formula	space group	case	theory	remark	computed Eg [eV]
Cd4GeSTe4	I4mm	-	DFT-r2SCAN	-	0.00
BaCaSn2O6	P4/mmm	-	SCAN+rVV10	-	2.05
Ga2Sn4BiAs	Aem2	-	DFT-PBEsol	-	0.00
C16H4F10N4	P-1	-	DSH	doubtful: the step to a band edge, which was taken from another method's bands, may not hold here	4.93
Sr2MgPBi	P4/mmm	-	AM05	-	0.00
CaMnF6	Fm-3m	-	vdW-DF-C09	-	2.24
PbSi6CGe6	Cm	+0.5% biaxial strain in the (001) plane	DFT-HSE06	-	0.00
BeCdGe2As4	I-4	-	DFT-HSE06	-	1.03